Computed values

Within HISS+SOC, Sc3Ni4Zn2 in C2/m is found to have a volume of 15 Å³ per atom.
WMoS2Se2 in P3m1, no. 156 was studied in r²SCAN+D3(BJ), where its volume equals 19 Å³ per atom.
Co2AlSi in Fm-3m, no. 225 (no spin) was studied in HSEsol, where its volume equals 10 Å³ per atom.
Within r²SCAN, NiV2Si2 in P4/mbm, no. 127 is found to have a volume of 12 Å³ per atom.
Within LDA, HfFePtSi2 in I-4m2 is found to have a volume of 14 Å³ per atom.
Within GGA-PBEsol, BaSeBr in Immm is found to have a volume of 35 Å³ per atom.
Within MS-B86bl, Sr2TaO4 in I4/mmm, no. 139 (+1.5% uniaxial strain along [100]) is found to have a volume of 15 Å³ per atom.
LaZr2Ge in Cmcm was studied in HSE, where its volume equals 26 Å³ per atom.